First-principles data

When the (001) surface of monoclinic FeAsO4 (P21/c) (11.0 Å film) is calculated with vdW-DF (remark: not the ground state), the electron affinity χ is 5.86 eV.
When CsEuS$_{2}$(11$\bar{2}$0) (R$\bar{3}$m, #166) (4.1 Å thin film) is calculated with SCAN+rVV10, the IP is 4.65 eV.
When Ca$_{4}$La(11$\bar{2}$0) (R$\bar{3}$m, #166) (7.6 Å thin film) is calculated with vdW-DF-C09 (remark: doubtful: it includes the strain energy of another functional's geometry), the γ$_{surf}$ is 0.88 J/m².
When CaMg$_{3}$Cu$_{3}$(0001) (P6$_{3}$/m, #176) (4.2 Å thin film) is calculated with r²SCAN (remark: doubtful), the average DOS within approximately ±0.2 eV of the Fermi level is 0.419 states/eV per atom.
When sulfur substituting for chlorine (S$_{\mathrm{Cl}}$) in LiH$_{2}$OCl (Pmma, #51) (1 out of 8) is calculated with MS1 (remark: doubtful: it includes the strain energy of another functional's geometry), the energy of substitution is 2.97 eV.
We ran SOGGA on antimony substituting for germanium (Sb$_{\mathrm{Ge}}$) in Ag$_{2}$FeGeSe$_{4}$ (Pm, #6) (1 out of 4) (remark: doubtful: the moment doesn't fit the electron count, so bands are partly filled on this k-mesh) and found that its theoretical energy of the lowest unoccupied state relative to the highest occupied state is 0.000 eV.
When Sc substituting for Zr (site 2 of 3) in Zr2S3 (R-3) (1 in 16) is calculated with r²SCAN+SOC, the energy of substitution is -0.86 eV.
We ran r²SCAN+rVV10 on a neutral vacancy on the indium sublattice (V$_{\mathrm{In}}$) in Ni$_{6}$In$_{2}$N (P4/mmm, #123) (36-atom supercell) and found that its average DOS within approximately ±0.4 eV of the Fermi level is 0.771 states/eV per atom.
We ran r²SCAN+rVV10 on gold substituting for germanium (Au$_{\mathrm{Ge}}$) in GeAs$_{2}$Te$_{4}$ (R$\bar{3}$m, #166) (1 out of 4) and found that its unit-cell edge length a is 4.080 angstrom, its unit-cell parameter c is 39.23 angstrom, its average nearest-neighbor distance at the 6-coordinate dopant site is 2.895 angstrom and its ΔV/V (per-atom volumes) is -2.954 %.
When SrTlO$_{2}$Br(010) (P2$_{1}$/m, #11) (8.7 Å thin film) is calculated with LAK (remark: doubtful: it includes the strain energy of another functional's geometry), the γ$_{surf}$ is 0.44 J/m².
We ran HSEsol on a (11$\bar{2}$0)-oriented film of LiCrSe$_{2}$ (≈7-Å-thick layer, film plane {110} in the underlying cubic frame) and found that its max. atomic spin moment m$_{s}$ is 3.146 Bohr magnetons.
When BaZrNb$_{2}$O$_{8}$(10$\bar{1}$0) (P$\bar{3}$m1, #164) (5.1 Å thin film) is calculated with HSE, the theoretical smallest valence-to-conduction band gap at the same k-point is 2.577 eV.